DFT results

Crystal & Space group & Method & Result \\
\hline
rhombohedral RbPrS$_2$ & R$\bar{3}$m & r2SCAN+rVV10 & ρ$_{calc}$ 4.08 g/cm³; decomposition energy (negative if stable) -154 meV atom⁻¹ \\
cubic Sc$_3$HfN$_4$ & Pm$\bar{3}$m & r2SCAN, for the best-conducting or the mean polarisation & lowest plasmon energy (best-conducting or mean polarization) 1.88 eV \\